compound, symmetry, system, method, remark, result
ferroelectric orthorhombic HfO₂, -, nearest-neighbor Ta_Hf–Mg_Hf pair, r2SCAN, the host may rearrange around Mg_Hf–Ta_Hf(+1); the host may rearrange around Mg_Hf(0), E_bind (isolated defects minus complex) for (Mg_Hf-Ta_Hf)⁺¹ from Mg_Hf⁰ + Ta_Hf⁺¹ 0.63 eV
zinc-blende Si₀.₅Ge₀.₅, F4̄3m, "nearest-neighbor V_Ge–Sn_Ge pair, compositionally ordered alloy", HSE06, Sn_Ge–v_Ge(0) can rearrange into a lower defect; Sn_Ge(0) can rearrange into a lower defect; v_Ge(0) can rearrange into a lower defect, E_bind (isolated defects minus complex) for (Sn_Ge-V_Ge)⁰ from Sn_Ge⁰ + V_Ge⁰ 0.41 eV
Ge-I, -, nearest-neighbor S_Ge–Bi_Ge pair, HSE06, -, E_bind (isolated defects minus complex) for (Bi_Ge-S_Ge)⁺¹ from Bi_Ge⁺¹ + S_Ge⁰ 1.24 eV; E_bind (isolated defects minus complex) for (Bi_Ge-S_Ge)⁻¹ from Bi_Ge⁺¹ + S_Ge⁰ + 2 e⁻ 1.35 eV
beta-Ga₂O₃, -, nearest-neighbor Be_Ga–Be_Ga pair, HSE06, -, "E_bind (isolated defects minus complex) for EF = Ev + Eg/2 -0.31 eV; E_bind (isolated defects minus complex) for n-type limit, EF = Ec -0.31 eV; E_bind (isolated defects minus complex) for neutral pair from neutral constituents 0.07 eV"
monoclinic ZrO₂, -, nearest-neighbor V_Zr–Hf_Zr pair, HSE06, Hf_Zr–v_Zr can rearrange into a lower defect; v_Zr can rearrange into a lower defect, E_bind (isolated defects minus complex) for (Hf_Zr-V_Zr)⁻⁴ from Hf_Zr⁰ + V_Zr⁻⁴ 0.08 eV
β-Si₃N₄, P6₃/m, nearest-neighbor O_N–Hf_Si pair, HSE06, some electrons of Hf_Si(-2) may be the host's own; the host may rearrange around O_N(-1), E_bind (isolated defects minus complex) for (Hf_Si-O_N)⁻³ from Hf_Si⁻² + O_N⁻¹ 1.94 eV
2H-AlN, -, nearest-neighbor V_N–Y_Al pair, PBE0, -, E_bind (isolated defects minus complex) for (Y_Al-V_N)⁺³ from Y_Al⁰ + V_N⁺³ 1.14 eV; E_bind (isolated defects minus complex) for (Y_Al-V_N)⁺² from Y_Al⁰ + V_N⁺² 1.14 eV; E_bind (isolated defects minus complex) for (Y_Al-V_N)⁺¹ from Y_Al⁰ + V_N⁺¹ 0.83 eV; E_bind (isolated defects minus complex) for (Y_Al-V_N)⁰ from Y_Al⁰ + V_N⁰ 1.32 eV; E_bind (isolated defects minus complex) for (Y_Al-V_N)⁻¹ from Y_Al⁰ + V_N⁻¹ 1.75 eV; E_bind (isolated defects minus complex) for (Y_Al-V_N)⁻² from Y_Al⁰ + V_N⁻² 1.97 eV
A-La₂O₃, -, nearest-neighbor Hᵢ–N_O pair, r2SCAN, the host may rearrange around N_O–H_i(+2); the host may rearrange around N_O(+1), E_bind (isolated defects minus complex) for (N_O-Hᵢ)⁺² from N_O⁺¹ + Hᵢ⁺¹ 0.53 eV
diamond (C), -, nearest-neighbor Cᵢ–Sn_C pair, r2SCAN, Sn_C–C_i(-2) may not be converged, E_bind (isolated defects minus complex) for (Sn_C-Cᵢ)⁻² from Sn_C⁰ + Cᵢ⁻² 3.34 eV
4H-SiC, P63mc, Ga on Si's site next to a vacancy of Si, HSE06, Ga_Si–v_Si can rearrange into a lower defect; v_Si can rearrange into a lower defect, E_bind (isolated defects minus complex) for (Ga_Si-V_Si)⁻² from Ga_Si⁻¹ + V_Si⁻¹ -0.56 eV; E_bind (isolated defects minus complex) for (Ga_Si-V_Si)⁻³ from Ga_Si⁻¹ + V_Si⁻² -0.81 eV
alpha-quartz SiO2, P3221, Hf on Si's site next to interstitial O, HSE06, -, E_bind (isolated defects minus complex) for (Hf_Si-Oᵢ)⁺² from Hf_Si⁰ + Oᵢ⁺¹ + h⁺ 1.79 eV; E_bind (isolated defects minus complex) for (Hf_Si-Oᵢ)⁰ from Hf_Si⁰ + Oᵢ⁰ 0.32 eV; E_bind (isolated defects minus complex) for (Hf_Si-Oᵢ)⁻¹ from Hf_Si⁰ + Oᵢ⁻¹ 0.90 eV; E_bind (isolated defects minus complex) for (Hf_Si-Oᵢ)⁻² from Hf_Si⁰ + Oᵢ⁻² 1.11 eV
zinc-blende GaAs, -, nearest-neighbor Sn_Ga–B_Ga pair, HSE06, -, "E_bind (isolated defects minus complex) for p-type limit, EF = Ev 0.03 eV; E_bind (isolated defects minus complex) for EF = Ev + Eg/2 0.03 eV; E_bind (isolated defects minus complex) for n-type limit, EF = Ec 0.03 eV; E_bind (isolated defects minus complex) for neutral pair from neutral constituents 0.03 eV"
θ-Al2O3, C2/m, vacancy of Al next to a vacancy of O, r2SCAN, -, E_bind (isolated defects minus complex) for (V_Al-V_O)⁺¹ from V_Al⁻¹ + V_O⁺² 2.88 eV; E_bind (isolated defects minus complex) for (V_Al-V_O)⁰ from V_Al⁻² + V_O⁺² 3.90 eV
wurtzite GaN, P63mc, Ge on Ga's site next to In on Ga's site, r2SCAN, -, E_bind (isolated defects minus complex) for (Ge_Ga-In_Ga)⁺¹ from Ge_Ga⁺¹ + In_Ga⁰ 0.04 eV
CaF₂, Fm3̄m, nearest-neighbor V_Ca–La_Ca pair, r2SCAN, the host may rearrange around La_Ca–v_Ca(+2); a lower state of La_Ca–v_Ca(+2) may be missing; the host may rearrange around v_Ca(+1); a lower state of v_Ca(+1) may be missing, E_bind (isolated defects minus complex) for (La_Ca-V_Ca)⁺² from La_Ca⁺¹ + V_Ca⁺¹ -0.04 eV
Si2N2O, Cmc21, O on N's site next to O on N's site, HSE06, the host may rearrange around O_N–O_N(0), E_bind (isolated defects minus complex) for (O_N-O_N)⁰ from O_N⁻¹ + O_N⁺¹ 1.97 eV
molybdenite (MoS₂), P6₃/mmc, nearest-neighbor Nb_Mo–F_S pair, r2SCAN, -, E_bind (isolated defects minus complex) for (F_S-Nb_Mo)⁰ from F_S⁺¹ + Nb_Mo⁻¹ 0.80 eV; E_bind (isolated defects minus complex) for (F_S-Nb_Mo)⁻¹ from F_S⁰ + Nb_Mo⁻¹ 0.33 eV
diamond cubic Si, Fd-3m, N on Si's site next to interstitial O, HSE06, -, E_bind (isolated defects minus complex) for (N_Si-Oᵢ)⁺¹ from N_Si⁺¹ + Oᵢ⁰ 0.79 eV; E_bind (isolated defects minus complex) for (N_Si-Oᵢ)⁰ from N_Si⁰ + Oᵢ⁰ 0.95 eV; E_bind (isolated defects minus complex) for (N_Si-Oᵢ)⁻¹ from N_Si⁻¹ + Oᵢ⁰ 0.91 eV
ordered Hf₀.₅Zr₀.₅O₂, Pc, "nearest-neighbor Ti_Hf–Sr_Hf pair, compositionally ordered alloy", r2SCAN, the host may rearrange around Sr_Hf–Ti_Hf(+1); a lower state of Sr_Hf–Ti_Hf(+1) may be missing; the host may rearrange around Sr_Hf(+1), E_bind (isolated defects minus complex) for (Sr_Hf-Ti_Hf)⁺¹ from Sr_Hf⁺¹ + Ti_Hf⁰ 0.72 eV
hexagonal BN, -, nearest-neighbor V_B–N_B pair, PBE0, the host may rearrange around N_B–v_B(-3); N_B–v_B(-3) may not be converged; v_B(-3) may not be converged; v_B can rearrange into a lower defect, E_bind (isolated defects minus complex) for (N_B-V_B)⁻³ from N_B⁰ + V_B⁻³ 1.13 eV
bixbyite In₂O₃, Ia3̄, nearest-neighbor V_In–Zr_In pair, HSE06, the host may rearrange around Zr_In–v_In(+1), E_bind (isolated defects minus complex) for EF = Ev + Eg/2 0.53 eV
zinc-blende GaSb, -, nearest-neighbor Ga_Sb–Be_Ga pair, HSE06, Ga_Sb(0) may not be converged, E_bind (isolated defects minus complex) for (Be_Ga-Ga_Sb)⁻¹ from Be_Ga⁻¹ + Ga_Sb⁰ 0.14 eV
InGaZnO4, P2/m, "vacancy of O next to a vacancy of O, an ordered alloy", HSE06, -, "E_bind (isolated defects minus complex) for n-type limit, EF = Ec 0.15 eV; E_bind (isolated defects minus complex) for neutral pair from neutral constituents 0.15 eV"
hafnon (HfSiO₄), -, nearest-neighbor V_Si–F_O pair, HSE06, F_O–v_Si can rearrange into a lower defect; the host may rearrange around F_O(-1); v_Si(-4) may not be converged; v_Si can rearrange into a lower defect, "E_bind (isolated defects minus complex) for n-type limit, EF = Ec -0.11 eV"